compound, symmetry, theory, crystallographic density D_x [g/cm3], E_hull (compound itself excluded from the hull) [meV per atom], density of states at the Fermi level [per eV per atom]
TiW7, R-3m, optB86b-vdW, 17.55, 6, 0.45